DFT results

At the LAK on r²SCAN geometries level, an O atom (bonded to 2 In, 1 Ga and 1 Zn; 3.60 Å from the defect) at interstitial H (charge +1; as a hydroxyl; nearest metals Zn at 2.3 Å, In at 2.5 Å, Zn at 2.6 Å, Ga at 2.6 Å and Zn at 2.8 Å) in amorphous InGaZnO₄ (a-InGaZnO₄) (remark: such values missed their lab check; a learned potential made the glass; the sign means little, as η is near 1) shows a ¹⁷O NMR quadrupolar coupling parameter C_Q of 2.60 MHz.